Calculated properties

## GaSnBi (Cm)
HSE06 results
calculated band gap: 0.00 eV

## Al<sub>4</sub>CN<sub>2</sub>S (I-42m)
HSE06 results
calculated band gap: 1.83 eV

## (10-10) MgNi surface (P6<sub>3</sub>/mmc), 4.3 Å film
PBEsol+DMFT results
calculated band gap: 0.00 eV

## TiNi5Cu2 (I4/mmm), (100) surface, 7.2 Å film
HSE06 results
calculated band gap: 0.00 eV